According to r2SCAN+D4, POI₃ (space group Pmn2₁) (remark: doubtful) has an electron band mass of 2.84 m_0.